1. AlGe2N4 in I-42d: G₀W₀@r2SCAN quasiparticle band narrowing at the Fermi energy (G₀W₀ on top of r²SCAN) 6 %, G0W0 occupied bandwidth (r2SCAN starting point) 10.57 eV, G0W0 quasiparticle weight at the Fermi level (r2SCAN starting point) 0.54
2. KBa3Hf2Nb2O12 in R-3m, #166: G₀W₀@r2SCAN quasiparticle band narrowing at the Fermi energy (G₀W₀ on top of r²SCAN) 6 %, G0W0 occupied bandwidth (r2SCAN starting point) 0.40 eV, G0W0 quasiparticle weight at the Fermi level (r2SCAN starting point) 0.56